DFT results

With r²SCAN, we obtain for NbReS4 (P-6m2) a net magnetic moment μ of 0.1 μB/atom.
With GGA-PBE, we obtain for Ni₄Co₄CN (#123) a net magnetic moment μ of 0.8 μB/atom.
Calculations on MoFe (P4/mmm) with LDA yield a net magnetic moment μ of 0.9 μB/atom.
Calculations on K₂VCS (#187) with BLYP yield a net magnetic moment μ of 0.3 μB/atom.
With LDA (VWN), we obtain for the lithium copper oxide LiCuO₂ (#166) (remark: not the ground state) a net magnetic moment μ of 0.0 μB/atom.
With PBE+U, we obtain for Gd₃Hf₂AuBi₃ intermetallic (#193) a net magnetic moment μ of 2.5 μB/atom.
Calculations on bcc Fe (Im-3m) with GGA-PBE yield a net magnetic moment μ of 2.2 μB/atom. Experiment gives Fe (Im-3m) a saturation moment per atom of 2.2 μB (bulk).
With GGA-PBEsol, we obtain for the scandium lutetium titanium oxide ScLuTi₂O₆ (#164) (5 GPa) a net magnetic moment μ of 0.1 μB/atom.